First-principles data

When C2N2Ti3V(010) (space group #12) (t_film = 4.5 Å) is calculated with LDA (remark: doubtful: it includes the strain energy of another functional's geometry), the surface energy is 3.6 J/m².

We ran PET-OMat-S (machine-learned potential) on the (0001) surface of Mn3Ga4 (space group R-3m) (13.0 Å film) and found that its surface energy is 1.1 J/m².